formula; symmetry; system; method; result
WSiC2; R3m; +0.8% uniaxial strain parallel to [1-100]; GGA-PBEsol; "DOS within ~0.2 eV of E_F 0.409 states/eV per atom; Fermi velocity averaged over the Fermi surface 3.435 10⁵ m/s; strain energy 0.752 meV/atom; uniaxial stress σ (positive in tension) 2.753 GPa"
Ba3SrMg2Si4O14; Cm; +3% [010] uniaxial strain, lateral dimensions fixed; rigid-ion Morse (force field); "strain energy 5.375 meV/atom; uniaxial stress σ (positive in tension) 3.660 GPa"
Sn2MgO3; P21/m; -; HSE; calculated band gap E_g 1.4 eV
TaCoGa2; Cmcm; -; r²SCAN; "DOS within ~0.2 eV of E_F 0.441 states/eV per atom; polycrystalline shear modulus in the Voigt-Reuss-Hill approximation 72.10 GPa; isotropic Young's modulus in the Voigt–Reuss–Hill (VRH) scheme 191.8 GPa; ν_VRH 0.330; longitudinal sound velocity v_l (polycrystalline) 5.029 km s⁻¹; speed of sound (shear waves, polycrystal) 2.533 km s⁻¹"